Computed values

| formula | symmetry | measured | theory | a-axis length [angstrom] | lattice parameter c [angstrom] |
|---|---|---|---|---|---|
| LaNi2B2C | I4/mmm | a = 3.801 Å (298 K) | PBEsol | 3.750 | 9.708 |